Simulation summary

OH-terminated monoclinic HfO2(-111) (2.3 terminal and 2.3 bridging OH nm⁻²), reaction O-H* + MoCl5 → O-MoCl4* + HCl (with that O pulled off the surface), 1.31 nm² surface unit cell by optB88-vdW//r²SCAN+rVV10 (remark: not checked against measurements; other bonds change too) → reaction energy with the products still adsorbed, referenced to the separated reactants -2.99 eV, ΔEr for non-interacting reactants going to non-interacting products -2.52 eV, desorption energy of the gaseous by-product 0.46 eV